Calculated properties

* galena (lead monosulfide) in Fm3̄m, (110) surface plane, d_slab = 8.5 Å: HSE06 computed E_gap 2.09 eV; vs measured: bulk PbS (NaCl type, Fm-3m): band gap 0.42 eV
* tetragonal ordered Ba₀.₅Sr₀.₅Cl₂ in P4/mmm: r2SCAN computed E_gap 5.61 eV
* orthorhombic Sn₃Se₂Te (100) surface in Immm, d_slab = 8.7 Å: HSE06 computed E_gap 0.95 eV
* tetragonal VWTa₂Ge₂Si₆ in I4mm: PW91 computed E_gap 0.00 eV
* Al8As3PSb4 in I-4m2: HSE06 computed E_gap 1.35 eV
* Ga3AlAs3Sb in Pmm2: HSE06@PBE computed E_gap 1.05 eV
* monoclinic Bi₃SbTe₆ in Cm, 2D sheet, 2-layer stack: HSE06@PBE computed E_gap 0.77 eV
* rhombohedral Rb₂Sn₂O₃ in R3̄m: r2SCAN computed E_gap 1.37 eV
* triclinic In₈AlGa₃P₁₂ in P1: PBEsol computed E_gap 0.84 eV
* tetragonal ordered Sn₀.₅Si₀.₂₅Ge₀.₂₅ in P4̄m2: PBE computed E_gap 0.00 eV
* monoclinic In₂Ga₃AlAs₆ in Cm: PBEsol computed E_gap 0.15 eV
* CoRhAl4 in R-3m, (11-20) surface, 6.1 Å film: PBE computed E_gap 0.00 eV